r2SCAN meta-GGA run on La3AsO3 (space group C2/m, #12), at a temperature of 300 K finished: median mean free path of heat-carrying phonons = 15 nm, median speed of heat-carrying phonons = 2.0 km/s, κ-weighted median phonon relaxation time = 7.2 ps
r2SCAN+rVV10 run on Ba3OS2 (space group P-3m1, #164) finished: phonon free energy at 50 K = 25 meV atom⁻¹, phonon free energy at 100 K = 19 meV atom⁻¹, phonon free energy at 200 K = -5 meV atom⁻¹, phonon free energy at 298 K = -40 meV atom⁻¹, phonon free energy at 600 K = -191 meV atom⁻¹, phonon free energy at 1000 K = -452 meV atom⁻¹
r2SCAN meta-GGA run on Y2RuO6 (space group P21/c, #14), at a temperature of 600 K finished: third-order anharmonic force in classically sampled thermal configurations as a percent of the harmonic force = 23, Γ_4ph as a percentage of Γ_total for heat-carrying phonons = 10, off-diagonal contribution to lattice thermal conductivity in percent = 26
r2SCAN+U and HSE06 run on alluaudite-type NaMnFe2(PO4)3 finished: electronic dielectric constant = 3.26, ionic permittivity = 6.77, refractive index = 1.81, birefringence magnitude = 0.073, optical reflectivity at photon energies below Eg = 0.083, clamped-ion polarisability = 22.6 Å³ per formula unit; vs experiment: refractive index 1.835 (alluaudite, at 589 nm, greatest principal value, natural sample, Fe/Mn = 2.29)
HSE06 with spin–orbit coupling run on SrLuCuS3 (space group Cmcm, #63), mobile electrons finished: Seebeck coefficient α for a doping density of 1e+18/cm³ at 900 K = -568 uV/K, Seebeck coefficient α for a doping density of 1e+19/cm³ at 900 K = -371 uV/K, Seebeck coefficient α for a doping density of 1e+20/cm³ at 900 K = -184 uV/K
r2SCAN+rVV10 run on Cs2BeSe2 (space group Cmmm, #65) finished: root-mean-square displacement of Cs along one axis at 0 K = 0.054 angstrom, root-mean-square displacement of Be along one axis at 0 K = 0.080 angstrom, root-mean-square displacement of Se along one axis at 0 K = 0.059 angstrom
r2SCAN with spin–orbit coupling run on LiSO3F (lithium fluorosulfonate) (space group C2/m, #12), mobile electrons finished: maximum PF/τ at 300 K = 3.4 ×10¹⁰ W/(m K² s), maximum PF/τ at 600 K = 9.2 ×10¹⁰ W/(m K² s), maximum PF/τ at 900 K = 17 ×10¹⁰ W/(m K² s)
r2SCAN+rVV10 run on VPS4 (space group C2/m, #12) finished: calculated bandgap = 0.6 eV